[r²SCAN] NaFeAlH₆ (F-43m, no. 216), (210) surface plane, non-spin-polarized (remark: may be polar): surface energy = 0.23 J/m2